{"compound": "diamond (carbon)", "system": "substitutional aluminum neighboring substitutional nitrogen, in its lowest form at each charge", "method": "DFT-HSE06", "remark": "a charge isn't stable at this strain", "transition level above the valence band top at -2% biaxial strain in the (001) plane in the most favourable orientation (+1/0) [eV]": -0.030, "transition level above the valence band top at +2% biaxial strain in the (001) plane in the most favourable orientation (+1/0) [eV]": -0.145, "transition level above the valence band top at +1% strain under uniaxial stress along [110] in the most favourable orientation (+1/0) [eV]": -0.013}